DFT results

[at 2090 nm, r²SCAN carried to HSE06's gap by Miller's rule] LiGaS2 (No. 33), wavelength: 2090: maximum phase-matched effective nonlinear coefficient at 2090 nm = 3.83 pm/V, phase-matched figure of merit d_eff²/n³ at 2090 nm = 1.62 pm²/V², orientationally averaged second-order non-linear coefficient d for a 2090 nm pump = 3.94 pm/V, max. d_SHG (all polarizations parallel, λ = 2090 nm) = 7.72 pm/V
[at 2090 nm, r²SCAN carried to HSE06's gap by Miller's rule] defect chalcopyrite HgAl2S4, wavelength: 2090: maximum phase-matched effective nonlinear coefficient at 2090 nm = 10.81 pm/V, phase-matched figure of merit d_eff²/n³ at 2090 nm = 10.658 pm²/V², orientationally averaged second-order non-linear coefficient d for a 2090 nm pump = 9.66 pm/V, max. d_SHG (all polarizations parallel, λ = 2090 nm) = 13.20 pm/V